compound & symmetry & case & expt. & method & remark & result \\
\hline
Ti2In3 & Fdd2 & - & - & LDA & doubtful: it includes the strain energy of another functional's geometry & energy of formation -0.1 eV/atom \\
Ti6NiPt & Pm-3 & - & - & GGA-PBEsol & - & energy of formation -0.4 eV/atom \\
NaTlRuF6 & F-43m & - & - & GGA-PBEsol & - & volume 16 Å³/atom \\
SrBi2O6 & P-31m & +3% uniaxial strain along [11-20] & - & G0W0+BSE & - & binding energy of the lowest direct exciton 0.574 eV; energy of the lowest bright exciton 2.489 eV \\
MoIrCuAl5 & P3m1 & - & - & PET-OMat-S (machine-learned potential) & - & shear modulus (Hill average) 43.98 GPa; Young's modulus (Hill average) 118.8 GPa; elastic constant C11 196.1 GPa; elastic constant C12 113.8 GPa; elastic constant C13 83.99 GPa; elastic constant C33 242.8 GPa \\
Mg2InAl2 & P2/m & - & - & HSE & without LO-TO splitting & top optical phonon 349 cm-1 \\
SiCl3 & R-3 & under +0.75% shear between [1-100] and [11-20] & - & r2SCAN+D3(BJ) & - & calculated smallest direct gap 5.720 eV \\
SnS2 & R-3m & - & SnS2 (P-3m1): band gap 2.1 eV (n-type) & RS-DDH & doubtful: the k-mesh, or the interpolation on it, may be too coarse & calculated band gap 2.6 eV \\